trigonal NbVS<sub>3</sub> (space group P-3c1) was studied in r²SCAN+rVV10, where its abs((N_↑ − N_↓)/(N_↑ + N_↓)) at E<sub>F</sub> equals 68 %.
Within r²SCAN+rVV10, Ca5CAs2 (space group P21/c) is found to have a formation enthalpy of -0.9 eV per atom.
Within r²SCAN, TaWC2 (space group R-3m) is found to have a formation enthalpy of -0.2 eV per atom.
Within GW (G₀W₀@HSE06), monoclinic Na<sub>4</sub>CdO<sub>3</sub> (space group P2<sub>1</sub>/c) is found to have a computed energy band gap of 3.8 eV.
The (110) surface of GaTiSbO6 (space group P-421m) was studied in r²SCAN, where its ionization potential (IP) equals 7.9 eV.
Within r²SCAN, monoclinic CuHg<sub>2</sub>NiO<sub>4</sub> (space group P2/c) is found to have a degree of spin polarisation of a current flowing in the best direction of 0.00 %, a maximum altermagnetic splitting ΔE<sub>max</sub> of 0.00 eV, an avg. altermagnetic splitting ΔE<sub>avg</sub> of 0.000 eV and an energy of the lowest non-altermagnetic order relative to the lowest altermagnetic order of -5.8 meV per magnetic atom.
Within r²SCAN, monoclinic YFeSiO<sub>5</sub> (space group C2/c) is found to have a cell volume per atom of 11 Å3/atom.
CoNb8N9 (space group P-6m2) was studied in PBEsol, where its cell volume per atom equals 11 Å3/atom.
Within r²SCAN, a rhombohedral Sm<sub>2</sub>Cr<sub>2</sub>Co<sub>15</sub>(10-11) slab (space group R-3m) is found to have a work function of 3.7 eV.
SiP2N4S (space group Cc) was studied in r²SCAN+rVV10, where its total magnetic moment per atom equals 0.0 μB/atom.
Within r²SCAN+U, triclinic SrMnO<sub>2</sub>(SO<sub>4</sub>) (space group P-1) (remark: the magnetic order is undecided) is found to have a largest atomic magnetic moment of 2.59 Bohr magnetons, a saturation magnetisation μ_0M_s of 0.17 T and a ferromagnetic stabilization energy relative to the lowest competing magnetic order of -8 meV per magnetic atom.
Within r²SCAN+rVV10, triclinic FeTa<sub>2</sub>S<sub>6</sub> (space group P-1) (NSP calculation) is found to have a computed energy band gap of 0.2 eV.